Computed values

Crystal & Space group & Method & Remark & Result \\
\hline
W3TaFe8 & P3m1 & EAM (force field) & without LO-TO splitting & maximum zone-center phonon frequency (no LO-TO splitting) 443 cm⁻¹ \\
cubic cesium lead fluoride & - & r2SCAN+D3(BJ) & - & theoretical minimum direct energy gap 3.134 eV \\